Calculations on the (101) surface of Al1 Fe2 Ti3 (P4/mmm) (8.3 Å film) with DFT-r2SCAN yield an average nearest-neighbor distance of 2.484 Å, a slab thickness between the outermost nuclei of 6.994 Å and a closest atom–atom distance of 2.283 Å.
Calculations on the (001) surface of Al1 Cu1 Ti2 (P2<sub>1</sub>/m) (15.0 Å film) with DFT-r2SCAN yield an average nearest-neighbor distance of 2.621 Å, a slab thickness between the outermost nuclei of 12.95 Å and a closest atom–atom distance of 2.509 Å.
With DFT-r2SCAN, we obtain for the (100) surface of Al4 Ge2 La2 Ni1 (I4/mmm) (4.2 Å film) an average nearest-neighbor distance of 2.634 Å, a slab thickness between the outermost nuclei of 2.755 Å and a closest atom–atom distance of 2.392 Å.
Calculations on the (11-20) surface of rocksaline MgMoN<sub>2</sub> (5.8 Å film) with DFT-r2SCAN yield an average nearest-neighbor distance of 1.985 Å, a slab thickness between the outermost nuclei of 4.389 Å and a closest atom–atom distance of 1.875 Å.
Calculations on the (010) surface of Cd2 I7 Tl3 (Pbam) (22.1 Å film) with DFT-PBEsol yield an average nearest-neighbor distance of 3.002 Å, a slab thickness between the outermost nuclei of 20.51 Å and a closest atom–atom distance of 2.742 Å.
Calculations on the (100) surface of Co1 Fe4 Ni2 Pd1 (I4mm) (5.4 Å film) with DFT-PBEsol yield an average nearest-neighbor distance of 2.438 Å, a slab thickness between the outermost nuclei of 3.752 Å and a closest atom–atom distance of 2.356 Å.
Calculations on the (110) surface of Al1 Cu2 Sc1 (Fm-3m) (8.7 Å film) with DFT-r2SCAN yield an average nearest-neighbor distance of 2.592 Å, a slab thickness between the outermost nuclei of 6.966 Å and a closest atom–atom distance of 2.542 Å.
With DFT-r2SCAN, we obtain for the (11-20) surface of Al3 Cu2 Ni2 (R3m) (6.7 Å film) an average nearest-neighbor distance of 2.408 Å, a slab thickness between the outermost nuclei of 5.713 Å and a closest atom–atom distance of 2.304 Å.
With DFT-r2SCAN, we obtain for the (100) surface of Pt1 Y3 (Pnma) (10.5 Å film) an average nearest-neighbor distance of 2.811 Å, a slab thickness between the outermost nuclei of 9.074 Å and a closest atom–atom distance of 2.712 Å.
Calculations on the (10-10) surface of Cu3 Ga2 Sc1 (P6<sub>3</sub>/mmc) (7.2 Å film) with DFT-r2SCAN yield an average nearest-neighbor distance of 2.492 Å, a slab thickness between the outermost nuclei of 5.939 Å and a closest atom–atom distance of 2.433 Å.
With DFT-r2SCAN, we obtain for the (100) surface of WGe<sub>2</sub> (tungsten digermanide) (Pnma) (6.4 Å film) an average nearest-neighbor distance of 2.576 Å, a slab thickness between the outermost nuclei of 5.323 Å and a closest atom–atom distance of 2.559 Å.
Calculations on the (100) surface of double perovskite Sr<sub>2</sub>CuOsO<sub>6</sub> (8.0 Å film) with DFT-r2SCAN yield an average nearest-neighbor distance of 1.963 Å, a slab thickness between the outermost nuclei of 8.247 Å and a closest atom–atom distance of 1.717 Å.